First-principles data

Task: estimate the DFT-PBEsol result for a (110)-oriented orthorhombic NaAlF$_{4}$ surface in Cmcm (10.6 Å thin film).
Answer: surface energy 0.59 J/m^2

Q: What does hybrid DFT (HSE06) give for a (110)-oriented tetragonal Pb$_{4}$SnSSe$_{4}$ surface in I4/m (13.5 Å thin film)?
A: The surface energy is 0.23 J/m^2.